At the DFT-r2SCAN level, monoclinic Tl₂DyScS₄ (#10) shows an out-of-plane hole effective mass (⊥ ab) of 0.19 mₑ, an effective mass of holes in the b direction of 0.70 mₑ and a mh* along a of 0.71 mₑ.
At the r2SCAN+rVV10 level, rhombohedral Cs₄SmTb₃Se₈ (#166) shows a minimum Tb–Se interatomic distance of 2.90 Å, a minimum Sm–Se interatomic distance of 2.93 Å and a minimum Cs–Se interatomic distance of 3.55 Å.
At the r2SCAN+U level, monoclinic Na₄NiPd₃O₈ (#12) shows a largest sphere-integrated spin magnetisation of 1.68 μ_B.
According to DFT-r2SCAN, orthorhombic YSc₅Ni₆ (#65) has a R(450 nm) of 38 %, a R(550 nm) of 35 %, a R(633 nm) of 40 % and a R(650 nm) of 43 %.
At the DFT-r2SCAN level, orthorhombic Sc₅Si₂Bi₂ (#64) shows a CIELAB lightness of 72, a CIELAB a* (+ red, − green) of 2, a b* value of 3 and a C* of 3.
At the DFT-r2SCAN level, tetragonal PmSm₄N₅ (#79) shows an average electron effective mass of 0.14 mₑ.
At the r2SCAN+rVV10 level, monoclinic Pb₆Se₅ (#12) shows a N(EF) of 0.079 per eV per atom.
According to r2SCAN+rVV10, rhombohedral Ba₂Pd₂Al (#166) has a Ba 5p electron count per atom (filled states) of 6.0, a normalized first moment of the occupied Ba 5p projected density of states about EF of -14.29 eV, a Pd 4d electron count per atom (filled states) of 9.5, a normalized first moment of the occupied Pd 4d projected density of states about EF of -3.31 eV, an Al 3p electron count per atom (filled states) of 2.3 and a normalized first moment of the occupied Al 3p projected density of states about EF of -2.82 eV.